First-principles data

formula & space group & functional & theoretical minimum direct energy gap less the fundamental gap with the dielectric-dependent range-separated hybrid DD-RSH-CAM [eV] \\
\hline
Li$_{4}$GeO$_{4}$ & Cmcm & DD-RSH-CAM with spin-orbit coupling & 0.00 \\